{"formula": "In2Ga2NSb3", "sg": "P3m1", "xc": "MVS", "calculated band gap [eV]": 0.00}
{"formula": "Cu1 Zn2", "sg": "P4/nmm", "case": "biaxially strained by -3.6% in the (001) plane", "xc": "DFT-LDA", "calculated band gap [eV]": 0.00}
{"formula": "Ag2Pb2BrCl5", "sg": "Cm", "xc": "DFT (PBEsol)", "orientationally averaged electronic relative permittivity εr,∞": 4.068, "directionally averaged long-wavelength refractive index": 2.017}
{"formula": "Br6 Hf1 Li2", "sg": "R3̄", "xc": "DFT (PBEsol)", "orientationally averaged electronic relative permittivity εr,∞": 3.750, "directionally averaged long-wavelength refractive index": 1.937, "linear birefringence (e-ray index minus o-ray index)": -0.145}
{"formula": "Hf1 N2 Y1", "sg": "R3̄m", "xc": "DFT (PBEsol)", "Debye temperature from elastic constants [K]": 581.4}
{"formula": "Pb5 Sr1 Te6", "sg": "C2/m", "case": "under 1.5 GPa pressure", "xc": "DFT (r2SCAN)", "lowest optical-branch frequency at the BZ center (negative for an imaginary mode) [cm⁻¹]": 36.51}
{"formula": "Co1 Mo2 Rh1", "sg": "Pmmm", "xc": "DFT (PBEsol)", "V/N [A^3/atom]": 13.4}
{"formula": "Mo1 O4 Y1", "sg": "C2/c", "xc": "DFT-LDA", "calculated band gap [eV]": 0.00}
{"formula": "Ba2ScO3", "sg": "Immm", "case": "+1.5% uniaxial strain along [001]", "xc": "AM05", "density of states within about 0.2 eV of the Fermi energy [states/eV per atom]": 0.135, "strain energy per atom [meV atom⁻¹]": 1.411, "stress along the uniaxial loading direction (positive for tension) [GPa]": 1.737}
{"formula": "Ba1 Pd1 Zn2", "sg": "R3̄m", "case": "(0001) plane strained biaxially by +3.6%, remaining dimensions unchanged", "xc": "hybrid DFT (HSE06)", "calculated band gap [eV]": 0.00}
{"formula": "Li1 Mo1 Ta2", "sg": "P4/mmm", "xc": "DFT-LDA", "calculated band gap [eV]": 0.00}
{"formula": "Cu1 Eu2 P2 Pd1", "sg": "P6̄m2", "xc": "DFT (r2SCAN)", "ΔHf [eV/atom]": -1.14}
{"formula": "Cr1 Nb6", "sg": "C2/m", "xc": "hybrid DFT (HSE06)", "calculated band gap [eV]": 0.00}
{"formula": "Ba1 Mg1 Sr2", "sg": "Fm3̄m", "xc": "PET-OMat-S (machine-learned potential)", "K0 [GPa]": 14}
{"formula": "Nb4 Ta3", "sg": "I4/mmm", "xc": "r2SCAN+SOC", "V/N [A^3/atom]": 18.0}
{"formula": "ε-FeSi", "sg": "P213", "xc": "DFT (r2SCAN)", "lowest optical-branch frequency at the BZ center (negative for an imaginary mode) [cm⁻¹]": 232.7}